Simulation summary

LDA gives monoclinic ordered TiSi<sub>0.875</sub>Ge<sub>0.125</sub> (space group C2/m) a density of states within about 0.4 eV of the Fermi level of 0.606 states/eV per atom.
SevenNet-0 (machine-learned potential) gives YGaO3 (space group R3c) a bulk modulus of 130 GPa.
PBEsol predicts that rhombohedral ordered InGaSb<sub>0.5</sub>As<sub>0.5</sub>Bi (space group R3m) has a formation energy of 0.03 eV/atom.
r2SCAN predicts that Ge substituting for In (site 4 of 5) in In5GaAl2N8 (space group Cm) (20% Ge) has a lattice constant a of 22.61 Å, a lattice constant b of 3.367 Å, a lattice constant c of 5.791 Å, a mean distance from the doped site to its 4 nearest neighbours of 1.971 Å and a change in volume per atom of -2.323 %.
PBEsol gives the neutral O<sub>i</sub> defect in monoclinic ordered Sc<sub>0.6</sub>In<sub>0.4</sub>N (space group C2/m) (30-atom cell, μ<sub>i</sub> = μ<sub>i</sub>(pure element)) a formation energy of 0.63 eV.
SevenNet-l3i5 (machine-learned potential) predicts that AuCuIn (space group Cmcm) has a formation energy of -0.06 eV/atom.
r2SCAN predicts that tetragonal zirconium(IV) oxide(101) surface (space group P4<sub>2</sub>/nmc) (5.9 Å thin film) has an ionization potential of 6.90 eV.
PBEsol gives the neutral V<sub>C</sub> defect (site 1 of 3) in monoclinic Si<sub>2</sub>CGe (space group Pm) (simulation box of 24 atoms) a mean outward shift of the defect site's first shell of neighbours of -0.206 Å and a largest shift of a host atom of 0.476 Å.